r2SCAN predicts that the Mo-Al compound Mo2Al (P-3m1) has an average volume per atom of 15.3 Å3/atom. r2SCAN+rVV10 predicts that TlPmGeS4 (P2_1/m) has an average volume per atom of 25.1 Å3/atom. r2SCAN predicts that Y3MgC4 (Immm) has an average volume per atom of 14.8 Å3/atom. r2SCAN+rVV10 predicts that Rb3Pr2PmS6 (C2/m) has an average volume per atom of 29.2 Å3/atom.